Compound; Space group; Case; Method; Result
RbKAuAs; P21/m; -1.5% (010) biaxial strain; r²SCAN; "d_max from Rb to its first coordination shell 4.234 Å; lattice strain perpendicular to the (010) planes 1.576 %"
RbInSe; Cmcm; uniaxially strained by +1% along [010]; r²SCAN; "d_max from Rb to its first coordination shell 4.399 Å; average transverse strain -0.169 %"
ordered Cs0.25Rb0.75HSe; P1; -; r²SCAN; d_max from Rb to its first coordination shell 3.885 Å